formula & symmetry & system & method & result \\
\hline
In2SeS & Pm & -1.2% biaxial strain in the (001) plane & DFT (LDA) & hole effective mass m$_{h}$* harmonically averaged over directions 0.159 m₀ \\
Ga$_{2}$TeSe & R3m, No. 160 & - & r²SCAN+D3(BJ) & hole effective mass m$_{h}$* harmonically averaged over directions 0.300 m₀; shear modulus (VRH average) 18.32 GPa; VRH-averaged elastic modulus E 45.12 GPa; elastic stiffness coefficient c$_{11}$ 90.00 GPa; elastic stiffness coefficient c$_{12}$ 22.19 GPa \\